Calculated properties

Within r2SCAN+rVV10, 2-butyne adsorbed on bare Cu(111) (molecular adsorbate, areal density 1.14 nm⁻²) is found to have a shortest interfacial C-Cu bond, adsorbate C to substrate Cu of 2.05 Å and a largest C-C bond length change upon adsorption of 0.169 Å.